Computed values

amorphous mixed oxide of indium, gallium and zinc in the atomic proportions 2:1:1, O atom (bonded to 1 In and 2 Ga; 3.56 Å from the defect) at an O vacancy (charge 0; the missing O was bonded to 3 In and 1 Ga; nearest metals In at 1.5 Å, In at 1.9 Å, Ga at 2.4 Å, In at 2.8 Å and Zn at 3.2 Å) by HSE06 on r2SCAN geometries (remark: such values missed their lab check; a learned potential made the glass; includes a lasting rearrangement of the glass) => quadrupole coupling C_Q of ¹⁷O 3.84 MHz
amorphous InGaZnO4 of low density (5.24 g/cm³), O atom (bonded to 2 In and 1 Zn; 3.96 Å from the defect) at interstitial H (charge +1; as a hydroxyl; nearest metals Zn at 2.7 Å, Zn at 2.7 Å, Zn at 2.7 Å, Zn at 3.5 Å and In at 3.8 Å) by LAK on r2SCAN geometries (remark: such values missed their lab check; a learned potential made the glass) => quadrupole coupling C_Q of ¹⁷O 3.43 MHz
amorphous In-Ga-Zn oxide (In:Ga:Zn = 1:2:1), O atom (bonded to 4 Zn; 3.66 Å from the defect) at an O vacancy holding one H (charge -1; as H on metal; the missing O was bonded to 3 Ga; nearest metals In at 1.6 Å, Zn at 1.7 Å, In at 2.6 Å, Ga at 2.7 Å and Zn at 3.9 Å) by LAK on r2SCAN geometries (remark: such values missed their lab check; a learned potential made the glass; metals trap two of the electrons, and in HSE06 such forms are almost never as stable as charge +1) => quadrupole coupling C_Q of ¹⁷O -2.24 MHz
amorphous mixed oxide of indium, gallium and zinc in the atomic proportions 10:1:1, O atom (bonded to 4 In; 3.00 Å from the defect) at an O vacancy holding two H (charge 0; as two H on metals; the missing O was bonded to 3 In; nearest metals In at 1.7 Å, In at 2.3 Å, In at 2.3 Å, In at 3.1 Å and In at 3.6 Å) by r²SCAN (remark: such values missed their lab check; a learned potential made the glass; the sign means little, as η is near 1) => quadrupole coupling C_Q of ¹⁷O -1.32 MHz, field-gradient asymmetry η 0.93
amorphous mixed oxide of indium, gallium and zinc in the atomic proportions 1:3:2, O atom (bonded to 2 Ga and 2 Zn; 3.46 Å from the defect) at an O vacancy holding one H (charge +1; as H on metal; the missing O was bonded to 2 In and 1 Ga; nearest metals Ga at 1.8 Å, In at 2.1 Å, In at 2.2 Å, Ga at 3.1 Å and Ga at 3.2 Å) by r²SCAN (remark: such values missed their lab check; a learned potential made the glass) => quadrupole coupling C_Q of ¹⁷O -2.09 MHz, field-gradient asymmetry η 0.31
Ga2O3 (amorphous), O atom (bonded to 3 Ga; to 4 Ga without the defect; 3.20 Å from the defect) at interstitial H (charge -1; as a hydroxyl; nearest metals Ga at 2.0 Å, Ga at 2.5 Å, Ga at 2.5 Å, Ga at 3.1 Å and Ga at 3.7 Å) by r²SCAN (remark: such values missed their lab check; a learned potential made the glass; metals trap two of the electrons, and in HSE06 such forms are almost never as stable as charge +1) => quadrupole coupling C_Q of ¹⁷O 3.65 MHz, field-gradient asymmetry η 0.34
amorphous mixed oxide of indium, gallium and zinc in the atomic proportions 5:1:6, O atom (bonded to 2 In and 1 Zn; 2.67 Å from the defect) at an O vacancy holding one H (charge +1; as H on metal; the missing O was bonded to 2 In and 2 Zn; nearest metals Zn at 2.0 Å, In at 2.2 Å, Zn at 2.2 Å, In at 2.3 Å and Ga at 3.7 Å) by LAK on r2SCAN geometries (remark: such values missed their lab check; a learned potential made the glass) => quadrupole coupling C_Q of ¹⁷O 4.93 MHz
amorphous mixed oxide of indium, gallium and zinc in the atomic proportions 5:1:3, O atom (bonded to 2 In and 2 Zn at 1.91 to 2.34 Å), pristine structure from quench run 4 by r2SCAN with semicore states (remark: such values missed their lab check; a learned potential made the glass) => quadrupole coupling C_Q of ¹⁷O 4.01 MHz
amorphous In-Zn mixed oxide with a molar In-to-Zn ratio of 1:3, O atom (bonded to 2 In and 2 Zn; 3.25 Å from the defect) at an O vacancy holding one H (charge +1; as H on metal; the missing O was bonded to 1 In and 3 Zn; nearest metals Zn at 1.9 Å, Zn at 2.0 Å, In at 2.3 Å, Zn at 2.4 Å and Zn at 3.1 Å) by LAK on r2SCAN geometries (remark: such values missed their lab check; a learned potential made the glass; the sign means little, as η is near 1) => quadrupole coupling C_Q of ¹⁷O 1.39 MHz
amorphous In-Zn mixed oxide with a molar In-to-Zn ratio of 1:1, O atom (bonded to 2 In and 2 Zn at 1.94 to 2.25 Å), pristine structure from quench run 2 by LAK on r2SCAN geometries (remark: such values missed their lab check; a learned potential made the glass) => quadrupole coupling C_Q of ¹⁷O 1.11 MHz
amorphous In-Zn mixed oxide with a molar In-to-Zn ratio of 2:1, O atom (bonded to 3 In at 2.10 to 2.16 Å), pristine structure from quench run 1 by LAK on r2SCAN geometries (remark: such values missed their lab check; a learned potential made the glass) => quadrupole coupling C_Q of ¹⁷O 3.10 MHz
amorphous In-Ga mixed oxide with a molar In-to-Ga ratio of 1:1, O atom (bonded to 1 In and 2 Ga; 2.70 Å from the defect) at an O vacancy holding two H (charge +2; as one H on metal and a hydroxyl; the missing O was bonded to 2 In and 1 Ga; nearest metals Ga at 1.9 Å, In at 2.3 Å, In at 2.3 Å, Ga at 3.6 Å and In at 3.7 Å) by r²SCAN (remark: such values missed their lab check; a learned potential made the glass) => quadrupole coupling C_Q of ¹⁷O 5.89 MHz, field-gradient asymmetry η 0.41
amorphous Ga-Zn mixed oxide with a molar Ga-to-Zn ratio of 1:1, O atom (bonded to 2 Ga and 1 Zn; 2.74 Å from the defect) at an O vacancy (charge 0; the missing O was bonded to 2 Ga and 2 Zn; nearest metals Zn at 1.7 Å, Ga at 1.8 Å, Ga at 1.8 Å, Zn at 2.6 Å and Zn at 3.1 Å) by LAK on r2SCAN geometries (remark: such values missed their lab check; a learned potential made the glass; the sign means little, as η is near 1) => quadrupole coupling C_Q of ¹⁷O -4.00 MHz
amorphous mixed oxide of indium, gallium and zinc in the atomic proportions 4:1:1, O atom (bonded to 2 In, 1 Ga and 1 Zn; 2.94 Å from the defect) at an O vacancy (charge +2; the missing O was bonded to 2 In, 1 Ga and 1 Zn; nearest metals Ga at 2.3 Å, In at 2.3 Å, In at 2.5 Å, Zn at 2.7 Å and In at 3.6 Å) by r²SCAN (remark: such values missed their lab check; a learned potential made the glass; includes a lasting rearrangement of the glass; the sign means little, as η is near 1) => quadrupole coupling C_Q of ¹⁷O -2.75 MHz, field-gradient asymmetry η 0.96
amorphous In-Ga mixed oxide with a molar In-to-Ga ratio of 3:1, O atom (of a hydroxyl; neighbours In at 2.15 Å (which has 6 O), In at 2.27 Å (5 O); H at 0.967 Å; 0.97 Å from the defect) at interstitial H (charge -1; as a hydroxyl; nearest metals In at 2.5 Å, In at 2.7 Å, In at 2.7 Å, In at 2.7 Å and In at 2.8 Å) by r²SCAN (remark: such values missed their lab check; a learned potential made the glass; it may ionize in a larger cell; metals trap two of the electrons, and in HSE06 such forms are almost never as stable as charge +1; the sign means little, as η is near 1) => quadrupole coupling C_Q of ¹⁷O -5.79 MHz, field-gradient asymmetry η 0.93
amorphous mixed oxide of indium, gallium and zinc in the atomic proportions 2:2:1, O atom (bonded to 2 In and 1 Ga at 1.84 to 2.13 Å), pristine structure from quench run 3 by r2SCAN with semicore states (remark: such values missed their lab check; a learned potential made the glass) => quadrupole coupling C_Q of ¹⁷O 3.76 MHz
amorphous mixed oxide of indium, gallium and zinc in the atomic proportions 4:2:3, O atom (bonded to 3 In and 1 Zn at 2.08 to 2.35 Å), pristine structure from quench run 2 by LAK on r2SCAN geometries (remark: such values missed their lab check; a learned potential made the glass) => quadrupole coupling C_Q of ¹⁷O 3.78 MHz
amorphous mixed oxide of indium, gallium and zinc in the atomic proportions 3:2:1, O atom (bonded to 2 In and 1 Ga; 3.46 Å from the defect) at an O vacancy holding two H (charge 0; as two H on metals; the missing O was bonded to 2 In, 1 Ga and 1 Zn; nearest metals Zn at 1.9 Å, Ga at 2.1 Å, In at 2.5 Å, In at 3.1 Å and In at 3.6 Å) by HSE06 on r2SCAN geometries (remark: such values missed their lab check; a learned potential made the glass) => quadrupole coupling C_Q of ¹⁷O 6.02 MHz
amorphous In-Ga-Zn oxide (In:Ga:Zn = 2:1:2), O atom (bonded to 3 In and 1 Zn; 2.66 Å from the defect) at an O vacancy (charge 0; the missing O was bonded to 3 In and 1 Ga; nearest metals Ga at 1.6 Å, In at 1.9 Å, In at 2.4 Å, In at 2.4 Å and Ga at 3.5 Å) by r²SCAN (remark: such values missed their lab check; a learned potential made the glass) => quadrupole coupling C_Q of ¹⁷O -1.87 MHz, field-gradient asymmetry η 0.66
In2O3 (amorphous), O atom (bonded to 4 In; 3.29 Å from the defect) at an O vacancy holding one H (charge +1; as H on metal; the missing O was bonded to 4 In; nearest metals In at 1.8 Å, In at 2.6 Å, In at 2.6 Å, In at 3.6 Å and In at 3.6 Å) by HSE06 on r2SCAN geometries (remark: such values missed their lab check; a learned potential made the glass; includes a lasting rearrangement of the glass) => quadrupole coupling C_Q of ¹⁷O 2.29 MHz
amorphous mixed oxide of indium, gallium and zinc in the atomic proportions 1:3:6, O atom (bonded to 1 In, 1 Ga and 2 Zn at 1.89 to 2.48 Å), pristine structure from quench run 4 by r2SCAN with semicore states (remark: such values missed their lab check; a learned potential made the glass; the sign means little, as η is near 1) => quadrupole coupling C_Q of ¹⁷O -4.22 MHz
amorphous mixed oxide of indium, gallium and zinc in the atomic proportions 3:1:1, O atom (bonded to 1 In, 1 Ga and 2 Zn; 3.67 Å from the defect) at an O vacancy holding one H (charge -1; as H on metal; the missing O was bonded to 2 In and 2 Zn; nearest metals Ga at 1.6 Å, In at 1.6 Å, Zn at 2.1 Å, Ga at 3.2 Å and Zn at 3.4 Å) by LAK on r2SCAN geometries (remark: such values missed their lab check; a learned potential made the glass; it may ionize in a larger cell; metals trap two of the electrons, and in HSE06 such forms are almost never as stable as charge +1) => quadrupole coupling C_Q of ¹⁷O -2.41 MHz
amorphous In-Zn mixed oxide with a molar In-to-Zn ratio of 1:5, O atom (bonded to 4 Zn; 2.22 Å from the defect) at an O vacancy holding one H (charge +1; as H on metal; the missing O was bonded to 4 Zn; nearest metals Zn at 1.9 Å, Zn at 2.0 Å, Zn at 2.0 Å, Zn at 2.8 Å and Zn at 3.1 Å) by HSE06 on r2SCAN geometries (remark: such values missed their lab check; a learned potential made the glass) => quadrupole coupling C_Q of ¹⁷O -2.22 MHz
amorphous In-Zn mixed oxide with a molar In-to-Zn ratio of 5:1, O atom (bonded to 3 In; to 4 In without the defect; 1.68 Å from the defect) at interstitial H (charge +1; as a hydroxyl; nearest metals In at 2.5 Å, In at 2.6 Å, In at 2.7 Å, In at 2.9 Å and In at 3.0 Å) by r²SCAN (remark: such values missed their lab check; a learned potential made the glass) => quadrupole coupling C_Q of ¹⁷O 2.75 MHz, field-gradient asymmetry η 0.81
amorphous In-Ga-Zn oxide (In:Ga:Zn = 2:1:3), O atom (bonded to 2 In, 1 Ga and 1 Zn; 2.63 Å from the defect) at interstitial H (charge -1; as H on metal; nearest metals Zn at 1.6 Å, Zn at 1.9 Å, Zn at 2.8 Å, Zn at 3.0 Å and In at 3.1 Å) by HSE06 on r2SCAN geometries (remark: such values missed their lab check; a learned potential made the glass; the structure isn't a minimum in HSE06; usually not the lowest form at this charge) => quadrupole coupling C_Q of ¹⁷O 3.16 MHz
amorphous In-Ga mixed oxide with a molar In-to-Ga ratio of 1:2, O atom (bonded to 1 In and 3 Ga; 3.57 Å from the defect) at interstitial H (charge -1; as a hydroxyl; nearest metals Ga at 2.3 Å, Ga at 2.5 Å, In at 2.7 Å, Ga at 2.9 Å and In at 3.1 Å) by r²SCAN (remark: such values missed their lab check; a learned potential made the glass; metals trap two of the electrons, and in HSE06 such forms are almost never as stable as charge +1) => quadrupole coupling C_Q of ¹⁷O 3.44 MHz, field-gradient asymmetry η 0.75
amorphous mixed oxide of indium, gallium and zinc in the atomic proportions 1:4:1, O atom (neighbours Ga at 1.83 Å (which has 4 O), Ga at 1.87 Å (4 O), Ga at 2.02 Å (6 O); 3.39 Å from the defect) at an O vacancy (charge +2; the missing O was bonded to 1 In and 2 Ga; nearest metals Ga at 2.6 Å, In at 2.7 Å, Ga at 3.1 Å, Ga at 3.3 Å and Zn at 3.4 Å) by LAK on r2SCAN geometries (remark: such values missed their lab check; a learned potential made the glass; includes a lasting rearrangement of the glass; the sign means little, as η is near 1) => quadrupole coupling C_Q of ¹⁷O -3.19 MHz, field-gradient asymmetry η 0.92